Relaxed structures from a DFT study of In on Al's site near the interface of Al2O3 on As-terminated In0.5Ga0.5As(001)

They can include metastable forms and reference structures, such as a clean host or a free molecule. Learned potentials proposed many of the starting structures, and made any amorphous part.

A periodic cell (Al57As56Ga24H4In25O81, charge -2), relaxed in HSE06:
247
Lattice="11.849 0 0 0 11.7451 0 -0.5169 -0.4714 31.2563" pbc="T T T"
As 0.947 0.747 0.235
As 7.987 2.122 0.162
As 4.21 4.731 0.179
As 8.111 7.763 0.248
As 10.647 4.812 0.317
As 0.657 6.486 0.302
H 5.295 5.769 0.418
As 9.612 9.691 0.631
As 3.475 9.356 0.665
In 11.798 2.774 1.538
In 5.744 2.935 1.604
In 5.792 8.725 1.57
Ga 2.658 11.478 1.619
Ga 8.534 0.019 1.684
Ga 2.585 5.738 1.778
Ga 9.028 5.908 1.808
In 11.736 8.537 1.788
As 4.131 1.317 2.985
As 10.08 1.388 3.076
As 7.383 4.397 3.071
As 4.163 7.165 3.136
As 1.417 4.144 3.242
As 7.263 10.191 3.179
As 1.365 10.098 3.261
As 10.147 7.28 3.454
Ga 8.674 2.819 4.547
Ga 2.833 2.728 4.624
In 5.694 5.69 4.639
Ga 2.788 8.615 4.635
In 11.564 11.589 4.621
In 5.646 11.652 4.617
In 11.703 5.634 4.736
Ga 8.649 8.734 4.722
As 1.397 1.278 6.07
As 7.302 1.349 6.058
As 4.153 4.187 6.131
As 10.012 4.214 6.126
As 1.429 7.168 6.141
As 7.262 7.206 6.11
As 4.108 10.131 6.105
As 10.024 10.162 6.172
Ga 8.643 -0.114 7.577
In 5.731 2.749 7.622
In 11.648 2.742 7.562
Ga 2.765 5.674 7.574
Ga 8.642 5.728 7.569
In 11.637 8.632 7.592
In 5.69 8.669 7.607
Ga 2.728 11.565 7.584
As 10.036 1.302 9.043
As 1.368 4.237 9.033
As 4.106 7.145 9.038
As 4.107 1.276 9.065
As 7.288 4.269 9.07
As 10.007 7.179 9.053
As 1.369 10.107 9.07
As 7.296 10.151 9.05
Ga 2.728 2.766 10.506
Ga 8.673 2.78 10.497
In 11.575 5.665 10.513
Ga 2.723 8.581 10.51
Ga 8.646 8.675 10.539
In 11.61 11.573 10.544
In 5.66 5.704 10.567
In 5.714 11.579 10.568
As 4.143 10.015 11.94
As 1.328 1.357 11.976
As 7.316 1.358 11.995
As 4.082 4.191 12.026
As 10.017 4.179 12.011
As 1.308 7.128 11.966
As 7.255 7.197 11.995
As 10.024 10.125 12.028
Ga 2.752 11.542 13.265
Ga 2.611 5.613 13.45
Ga 8.598 5.664 13.405
Ga 8.698 -0.069 13.497
In 5.736 2.781 13.543
In 11.592 8.591 13.492
In 11.592 2.756 13.587
In 5.699 8.628 13.577
As 1.363 10.207 14.745
As 4.103 1.172 14.771
As 3.931 7.109 14.857
As 9.92 7.077 14.871
As 7.338 10.227 14.914
As 7.252 4.347 15.039
As 10.029 1.332 15.141
As 1.293 4.218 15.103
Ga 2.767 8.831 16.238
Ga 2.653 2.431 16.331
Ga 8.714 8.71 16.325
In 5.569 -0.238 16.433
In 5.415 5.682 16.458
In 11.433 5.713 16.544
In -0.17 11.466 16.529
Ga 8.617 2.911 16.57
As 0.665 7.949 17.452
As 6.523 7.855 17.6
As 2.043 0.481 17.718
As 4.365 3.52 17.667
H 8.351 0.306 17.803
As 4.581 9.519 17.822
As 7.236 1.332 17.873
As 10.584 9.464 17.854
As 9.844 4.482 18.248
H 0.997 7.714 18.907
Al 2.754 3.906 19.394
O 9.59 -0.261 19.749
O 1.164 4.618 19.747
In 5.585 5.304 19.761
O -0.05 1.902 19.929
Al -0.328 3.675 19.905
Al 1.536 1.018 20.032
Al 8.924 6.015 20.149
O 10.03 7.315 20.133
Al 6.528 7.995 20.099
O 6.9 9.714 20.172
O 4.6 0.379 20.294
Al 7.466 1.743 20.363
O 3.518 5.085 20.441
Al 10.386 1.01 20.539
O 2.701 2.406 20.489
O 9.156 2.316 20.554
Al 8.362 10.639 20.572
Al 4.427 1.974 20.782
O 6.043 2.777 20.758
Al 5.663 10.893 20.792
O 5.042 7.709 20.858
O 7.615 6.97 21.012
O 7.194 0.156 21.112
Al 2.017 5.82 21.058
O 1.219 -0.127 21.288
O 2.488 7.491 21.474
O 8.78 4.904 21.557
Al 10.11 8.171 21.611
O 11.156 3.764 21.685
O 0.312 6.377 21.762
O 9.224 9.777 21.841
O -0.167 8.966 21.919
Al 3.968 8.357 22.017
Al 9.319 3.321 22.064
O 4.692 10.098 22.086
O 10.553 0.721 22.299
Al 0.763 10.42 22.412
O 4.348 2.67 22.513
Al 6.159 3.36 22.495
Al 1.066 7.829 22.509
O 7.765 2.496 22.597
O 1.939 4.769 22.561
Al 0.149 4.952 22.721
Al 7.876 6.083 22.653
Al 2.72 3.282 22.906
O 6.37 5.054 22.87
O 9.42 7.17 22.951
O 2.042 9.401 23.083
Al 9.78 10.722 23.239
Al 11.419 1.87 23.343
O 1.27 2.419 23.38
Al 4.774 10.965 23.642
O 5.878 0.704 23.747
O 10.071 2.973 23.73
O 4.071 7.759 23.748
O -0.379 10.727 23.847
O 8.48 -0.058 23.96
Al 7.486 1.412 23.971
O 3.529 0.514 24.181
O 7.127 7.173 24.22
O 1.161 7.389 24.246
O 6.151 3.041 24.37
O 8.421 4.998 24.363
O -0.371 5.144 24.433
O 6.129 9.988 24.397
Al 4.656 1.914 24.463
O 9.11 9.397 24.516
Al 8.889 7.638 24.562
Al 2.607 8.577 24.627
O 3.248 3.319 24.683
Al 5.425 7.237 24.74
Al 6.676 4.747 24.765
Al 9.929 4.321 24.91
O 3.782 9.979 24.939
Al 7.74 10.372 24.922
O -0.034 1.405 25.039
O 5.081 5.543 25.234
Al 1.528 2.37 25.273
Al -0.098 -0.285 25.41
Al 0.731 6.162 25.467
Al 3.045 -0.292 25.736
O 7.978 1.651 25.741
Al 3.618 4.681 25.817
O 9.719 7.044 25.947
O 2.413 5.902 26.015
Al 5.353 9.855 26.022
O 1.378 10.739 25.987
O 4.975 1.938 26.274
O 1.012 3.626 26.332
O 5.339 8.103 26.323
O 2.479 1.295 26.35
O 2.244 8.433 26.388
O 10.376 0.051 26.513
O 9.882 3.473 26.46
Al 9.587 1.691 26.554
Al 6.614 2.457 26.563
O 6.836 4.214 26.554
O 7.17 10.225 26.583
O 4.46 11.113 26.927
O 0.288 6.692 27.199
O 3.596 3.865 27.436
Al 10.363 7.74 27.384
O 11.193 9.309 27.366
Al 1.175 9.56 27.401
Al 3.587 2.053 27.528
Al 2.226 7 27.535
Al 1.167 3.629 28.046
Al 5.252 7.64 28.038
Al 10.719 10.913 28.038
Al 6.801 4.89 28.164
Al 7.799 10.02 28.214
O 6.974 2.081 28.261
Al 9.735 3.719 28.289
O 3.901 6.54 28.266
O 8.59 8.449 28.253
O 9.455 1.926 28.353
O 6.661 6.634 28.394
O 0.563 11.165 28.43
O 1.954 2.145 28.697
O -0.453 4.153 28.654
O 8.473 4.91 28.7
O 1.802 5.248 28.723
O 1.86 8.479 28.723
O 9.118 11.122 28.735
Al 4.839 11.263 28.662
O 4.787 9.162 28.825
O 4.546 1.369 28.905
Al 3.694 4.884 28.949
O 10.278 6.774 28.891
Al -0.008 5.869 28.992
O 6.642 11.182 28.972
Al 8.046 0.848 29.098
O 5.517 4.154 29.142
Al 8.438 6.836 29.1
O 3.088 11.075 29.267
Al 1.655 0.482 29.4
Al 5.8 2.418 29.568
Al 3.154 9.307 29.624
H 9.483 9.443 30.452

A periodic cell (Al57As56Ga24H4In25O81, charge -2), relaxed in HSE06:
247
Lattice="11.849 0 0 0 11.7451 0 -0.5169 -0.4714 31.2563" pbc="T T T"
As 7.98 2.132 0.147
As 0.953 0.739 0.244
As 4.208 4.734 0.188
As 10.64 4.801 0.328
As 0.645 6.481 0.318
As 8.113 7.761 0.252
H 5.293 5.768 0.444
As 9.613 9.691 0.632
As 3.484 9.35 0.657
In 11.798 2.763 1.542
In 5.747 2.921 1.591
In 5.798 8.716 1.566
Ga 2.664 11.464 1.624
Ga 8.53 0.017 1.673
Ga 2.581 5.73 1.784
Ga 9.025 5.896 1.815
In 11.73 8.529 1.798
As 4.14 1.301 2.986
As 10.08 1.371 3.078
As 7.381 4.378 3.075
As 4.167 7.153 3.139
As 1.422 4.126 3.248
As 7.272 10.176 3.181
As 1.372 10.08 3.266
As 10.147 7.264 3.463
Ga 8.675 2.797 4.549
Ga 2.839 2.702 4.624
In 5.693 5.669 4.64
Ga 2.792 8.592 4.639
In 5.652 11.63 4.617
In 11.564 11.566 4.619
In 11.705 5.613 4.737
Ga 8.65 8.711 4.729
As 1.407 1.243 6.072
As 7.314 1.317 6.065
As 4.165 4.154 6.135
As 10.022 4.183 6.129
As 1.439 7.136 6.146
As 7.271 7.172 6.116
As 4.121 10.1 6.108
As 10.036 10.13 6.178
In 5.741 2.711 7.627
In 11.657 2.704 7.559
Ga 2.775 5.634 7.575
Ga 8.653 5.691 7.573
In 5.698 8.632 7.608
In 11.648 8.596 7.597
Ga 2.738 11.525 7.586
Ga 8.655 11.595 7.582
As 10.056 1.257 9.048
As 1.385 4.187 9.034
As 4.123 7.098 9.042
As 4.125 1.224 9.07
As 7.307 4.222 9.077
As 10.026 7.134 9.061
As 1.389 10.058 9.079
As 7.312 10.103 9.053
Ga 2.743 2.71 10.504
Ga 8.692 2.728 10.501
In 11.597 5.612 10.515
Ga 2.743 8.524 10.519
Ga 8.661 8.626 10.541
In 11.63 11.526 10.546
In 5.678 5.654 10.57
In 5.73 11.521 10.574
As 1.355 1.299 11.986
As 7.337 1.298 11.998
As 4.104 4.128 12.023
As 10.046 4.12 12.017
As 1.341 7.056 11.979
As 7.273 7.142 12.003
As 4.169 9.946 11.954
As 10.046 10.071 12.027
Ga 2.778 11.476 13.27
Ga 8.627 5.61 13.398
Ga 8.719 -0.131 13.497
In 5.744 2.71 13.536
Ga 2.64 5.528 13.464
In 11.612 8.525 13.477
In 11.618 2.695 13.597
In 5.714 8.553 13.602
As 1.387 10.128 14.735
As 4.147 1.083 14.785
As 3.967 6.992 14.896
As 9.955 7.009 14.867
As 7.371 10.156 14.918
As 7.301 4.251 15.022
As 10.048 1.27 15.142
As 1.331 4.131 15.134
Ga 2.796 8.756 16.225
Ga 2.644 2.268 16.333
Ga 8.756 8.643 16.319
In 5.551 5.609 16.467
In -0.171 11.378 16.502
In 5.65 11.456 16.465
Ga 8.644 2.84 16.593
In 11.462 5.65 16.552
As 0.691 7.891 17.455
As 6.556 7.807 17.614
As 2.028 0.348 17.728
As 4.308 3.453 17.685
As 4.596 9.453 17.798
H 8.373 0.278 17.906
As 7.27 1.315 17.94
As 10.604 9.397 17.858
As 9.833 4.469 18.249
H 1.027 7.664 18.911
Al 2.693 3.953 19.39
O 9.628 -0.278 19.76
Al 4.559 1.99 19.816
O 1.105 4.62 19.755
In 5.539 5.403 19.845
O 4.711 0.315 19.914
O -0.014 1.902 19.927
Al 11.486 3.657 19.922
Al 1.578 1.019 20.03
Al 8.938 6.037 20.145
O 10.031 7.343 20.137
Al 6.535 8.026 20.115
O 6.914 9.734 20.139
O 2.818 2.375 20.307
O 3.443 5.225 20.308
Al 10.427 0.997 20.539
Al 7.482 1.79 20.569
O 9.208 2.318 20.556
Al 8.37 10.655 20.574
O 5.955 2.751 20.685
Al 5.668 10.927 20.737
O 5.053 7.756 20.897
Al 1.978 5.887 21.036
O 7.609 6.968 21.001
O 7.192 0.146 21.141
O 1.239 -0.109 21.295
O 8.796 4.919 21.541
O 2.463 7.551 21.463
Al 10.106 8.197 21.619
O 11.163 3.754 21.716
O 0.3 6.394 21.778
O 9.218 9.794 21.849
O -0.174 8.991 21.925
Al 3.936 8.426 22.017
O 4.651 10.195 22.036
Al 9.32 3.341 22.057
O 10.58 0.732 22.299
Al 6.039 3.36 22.431
Al 0.753 10.45 22.422
O 7.689 2.478 22.453
O 1.978 4.811 22.516
Al 1.053 7.856 22.527
O 4.37 2.806 22.728
Al 0.189 4.947 22.724
Al 7.881 6.082 22.653
O 6.372 5.039 22.843
O 9.402 7.198 22.949
Al 2.75 3.351 22.988
O 2.033 9.426 23.09
Al 9.77 10.75 23.246
Al 11.416 1.918 23.329
O 1.246 2.521 23.379
Al 4.755 11.023 23.623
O 10 2.96 23.729
O 4.056 7.8 23.739
O 5.876 0.728 23.758
O 8.465 -0.007 23.928
O -0.39 10.738 23.858
Al 7.469 1.479 23.964
O 3.513 0.563 24.186
O 7.109 7.171 24.213
O 8.43 5.026 24.329
O 1.152 7.407 24.259
Al 4.657 1.966 24.422
O 6.286 3.025 24.408
O -0.365 5.14 24.425
O 6.104 10.006 24.362
O 9.074 9.437 24.509
Al 8.866 7.675 24.558
Al 2.597 8.613 24.638
Al 6.685 4.77 24.742
Al 5.406 7.255 24.728
O 3.144 3.384 24.78
Al 9.923 4.335 24.899
O 3.765 10.021 24.926
Al 7.705 10.429 24.889
O -0.029 1.441 25.016
O 5.066 5.552 25.206
Al 1.511 2.435 25.301
Al -0.095 -0.244 25.404
Al 0.718 6.175 25.48
Al 3.035 -0.243 25.733
O 7.988 1.648 25.753
Al 3.609 4.727 25.857
O 9.708 7.081 25.937
O 2.398 5.94 26.041
Al 5.334 9.884 25.996
O 1.373 10.772 25.986
O 4.95 2.011 26.25
O 5.319 8.128 26.307
O 2.449 1.328 26.374
O 0.945 3.66 26.377
O 2.239 8.47 26.397
O 10.389 0.093 26.513
Al 6.609 2.507 26.507
O 9.864 3.506 26.456
O 6.84 4.271 26.546
Al 9.582 1.719 26.559
O 7.145 10.256 26.554
O 4.453 11.15 26.911
O 0.268 6.725 27.202
Al 10.363 7.768 27.376
O 11.186 9.34 27.363
Al 1.168 9.599 27.403
Al 3.578 2.095 27.518
O 3.575 3.906 27.469
Al 2.209 7.039 27.548
Al 5.24 7.673 28.027
Al 10.713 10.943 28.032
Al 1.145 3.66 28.082
O 6.962 2.124 28.227
Al 6.794 4.924 28.161
O 8.571 8.484 28.243
Al 7.785 10.055 28.183
Al 9.72 3.753 28.286
O 3.889 6.575 28.274
O 9.447 1.96 28.356
O 6.648 6.67 28.389
O 0.556 11.193 28.434
Al 4.83 11.297 28.643
O 1.937 2.179 28.725
O 11.371 4.191 28.681
O 8.465 4.948 28.702
O 1.781 5.291 28.746
O 1.847 8.515 28.73
O 9.104 11.155 28.711
O 4.78 9.196 28.812
O 4.538 1.402 28.889
O 10.266 6.819 28.897
O 6.632 11.219 28.947
Al 3.681 4.923 28.972
Al -0.027 5.905 29.006
Al 8.027 0.882 29.065
O 5.514 4.193 29.148
Al 8.424 6.873 29.091
O 3.086 11.104 29.268
Al 1.65 0.51 29.401
Al 5.796 2.451 29.538
Al 3.152 9.337 29.62
H 9.483 9.441 30.451

A periodic cell (Al58As56Ga24H4In24O81), relaxed in r2SCAN:
247
Lattice="11.849 0 0 0 11.7451 0 -0.5169 -0.4714 31.2563" pbc="T T T"
As 0.943 0.717 0.226
As 8.009 2.113 0.179
As 4.203 4.705 0.178
As 8.111 7.76 0.224
As 10.632 4.775 0.308
As 0.657 6.457 0.316
H 5.296 5.729 0.444
As 9.619 9.694 0.624
As 3.481 9.341 0.668
In 11.786 2.736 1.539
In 5.742 2.894 1.619
In 5.79 8.699 1.584
Ga 2.639 11.442 1.631
Ga 8.534 -0.007 1.709
Ga 2.58 5.699 1.794
Ga 9.017 5.887 1.79
In 11.728 8.51 1.794
As 4.109 1.277 2.992
As 10.074 1.358 3.098
As 7.381 4.371 3.076
As 4.149 7.13 3.152
As 7.265 10.153 3.202
As 1.411 4.099 3.251
As 1.355 10.063 3.277
As 10.13 7.244 3.453
Ga 2.821 2.682 4.632
Ga 8.66 2.785 4.554
In 5.677 5.641 4.648
Ga 2.771 8.574 4.645
In 11.546 11.543 4.638
In 5.626 11.609 4.623
In 11.684 5.591 4.734
Ga 8.64 8.682 4.734
As 1.391 1.226 6.085
As 7.293 1.302 6.065
As 4.138 4.132 6.148
As 9.995 4.17 6.14
As 1.415 7.118 6.147
As 7.257 7.147 6.123
As 4.083 10.088 6.119
As 10.007 10.107 6.191
In 5.718 2.686 7.634
In 11.631 2.684 7.56
Ga 2.746 5.619 7.568
Ga 8.621 5.665 7.583
In 5.675 8.617 7.593
In 11.622 8.572 7.603
Ga 2.708 11.513 7.602
Ga 8.622 11.576 7.577
As 10.016 1.238 9.049
As 1.355 4.178 9.035
As 4.1 7.082 9.028
As 4.091 1.217 9.094
As 7.285 4.187 9.101
As 9.978 7.122 9.072
As 1.354 10.043 9.097
As 7.267 10.1 9.054
Ga 2.712 2.719 10.504
Ga 8.665 2.684 10.52
In 11.54 5.58 10.504
Ga 2.735 8.513 10.491
Ga 8.597 8.614 10.522
In 5.636 5.629 10.558
In 5.692 11.508 10.593
In 11.573 11.507 10.553
As 1.335 7.023 11.924
As 1.324 1.292 11.966
As 9.997 4.092 12.039
As 7.224 7.128 12.003
As 4.132 9.921 11.975
As 9.938 10.068 12.035
As 7.295 1.277 12.051
As 4.056 4.141 12.052
Ga 2.744 11.486 13.24
In 11.594 8.511 13.33
Ga 8.545 5.579 13.379
Ga 2.607 5.564 13.483
Ga 8.623 -0.174 13.569
In 11.603 2.67 13.588
In 5.733 2.764 13.558
In 5.64 8.475 13.617
As 1.27 10.153 14.639
As 4.176 1.039 14.743
As 10.045 6.903 14.758
As 3.891 7.001 14.987
As 7.219 4.337 15.1
As 7.275 10.043 15.053
As 9.996 1.279 15.152
As 1.349 4.066 15.152
Ga 9.138 8.755 15.989
Ga 2.615 8.809 16.156
Ga 2.795 2.279 16.309
In -0.222 11.362 16.445
Ga 8.574 2.848 16.561
In 11.455 5.55 16.55
In 5.546 11.43 16.58
In 5.325 5.485 16.664
As 0.629 7.828 17.428
H 8.408 0.249 17.814
As 1.954 0.399 17.779
As 4.428 3.273 17.793
As 10.572 9.361 17.829
As 7.286 1.26 17.925
As 3.609 10.204 17.929
As 5.471 7.666 18.065
As 9.795 4.424 18.251
H 1.006 7.673 18.891
Al 2.726 3.959 19.26
O 1.085 4.554 19.685
O 9.638 11.416 19.746
O 0.009 1.829 19.898
Al 11.455 3.582 19.89
Al 3.977 7.084 19.886
O 3.335 5.471 19.975
Al 1.637 1.048 20.114
Al 8.975 5.989 20.146
O 10.035 7.328 20.145
Al 6.486 7.973 20.217
O 6.862 9.706 20.248
O 4.669 0.512 20.26
Al 7.543 1.8 20.415
Al 10.438 0.944 20.528
O 2.724 2.523 20.459
Al 4.536 2.173 20.565
O 9.264 2.296 20.563
Al 8.371 10.627 20.58
O 6.177 2.918 20.674
Al 5.695 11.018 20.827
Al 1.809 5.809 20.889
O 7.555 6.829 20.931
O 7.253 0.187 21.123
O 4.98 7.819 21.147
O 2.498 7.541 21.167
O 1.349 -0.066 21.405
O 8.864 4.892 21.56
Al 10.132 8.192 21.617
O 11.214 3.687 21.687
O 0.333 6.271 21.839
O -0.092 8.933 21.846
O 9.259 9.784 21.848
Al 9.385 3.316 22.093
O 4.669 10.258 22.095
Al 3.821 8.635 22.216
O 10.641 0.675 22.29
O 4.43 2.778 22.391
Al 6.203 3.434 22.431
O 2.21 4.898 22.379
Al 0.804 10.398 22.398
Al 1.087 7.769 22.465
O 7.804 2.508 22.552
Al 7.929 6.054 22.648
Al 0.385 4.723 22.797
Al 2.847 3.382 22.867
O 6.408 5.104 22.88
O 9.393 7.212 22.928
O 2.179 9.326 22.937
Al -0.344 1.913 23.253
O 1.173 2.917 23.335
Al 9.81 10.737 23.252
Al 4.801 11.075 23.667
O 5.918 0.755 23.762
O 10.126 2.93 23.773
O 4.037 7.779 23.795
O -0.336 10.594 23.832
O 8.512 -0.011 23.945
Al 7.524 1.479 23.982
O 3.545 0.615 24.191
O 1.163 7.486 24.233
O 6.205 3.08 24.334
O 8.481 4.997 24.332
O 7.145 7.18 24.269
O -0.293 5.154 24.426
O 6.134 10.025 24.365
Al 4.725 1.974 24.497
O 9.116 9.429 24.514
Al 8.901 7.666 24.568
O 0.346 1.249 24.742
O 3.294 3.34 24.661
Al 2.619 8.603 24.695
Al 6.719 4.782 24.765
Al 5.433 7.248 24.754
Al 9.997 4.342 24.916
O 3.78 10.041 24.898
Al 7.747 10.417 24.897
O 5.094 5.557 25.232
Al -0.004 -0.317 25.346
Al 1.622 2.406 25.276
Al 0.702 6.255 25.467
Al 3.077 -0.241 25.757
O 7.993 1.678 25.762
Al 3.635 4.721 25.83
O 9.807 7.065 25.908
O 2.384 5.903 25.982
Al 5.382 9.885 26.011
O 1.448 10.71 25.967
O 5.016 1.992 26.292
O 5.336 8.14 26.314
O 10.524 0.212 26.445
O 2.529 1.325 26.395
O 0.982 3.561 26.359
O 2.297 8.431 26.428
O 9.904 3.516 26.478
Al 9.58 1.751 26.596
Al 6.651 2.493 26.613
O 6.875 4.25 26.551
O 7.183 10.256 26.554
O 4.493 11.137 26.919
O 0.301 6.75 27.201
O 11.216 9.375 27.307
O 3.602 3.897 27.437
Al 10.381 7.793 27.38
Al 1.211 9.58 27.426
Al 3.619 2.087 27.576
Al 2.23 6.987 27.567
Al 5.264 7.676 28.037
Al 10.777 10.996 27.979
Al 1.177 3.645 28.069
Al 6.822 4.935 28.165
O 3.928 6.554 28.249
O 8.631 8.472 28.195
Al 7.839 10.046 28.179
O 7.011 2.116 28.297
Al 9.759 3.76 28.333
O 9.485 1.964 28.385
O 6.683 6.681 28.371
O 0.619 11.202 28.402
O 9.158 11.171 28.636
O 1.994 2.183 28.741
O -0.429 4.195 28.673
O 8.494 4.957 28.703
O 1.819 5.301 28.703
Al 4.871 11.269 28.672
O 1.864 8.493 28.751
O 4.8 9.195 28.825
O 4.593 1.385 28.921
O 10.304 6.824 28.896
Al 3.726 4.908 28.966
Al 0.006 5.91 29.022
O 6.683 11.191 28.962
Al 8.073 0.863 29.122
O 5.539 4.184 29.136
Al 8.462 6.873 29.097
O 3.115 11.095 29.273
Al 1.687 0.507 29.421
Al 5.829 2.449 29.61
Al 3.167 9.327 29.644
H 9.495 9.467 30.446
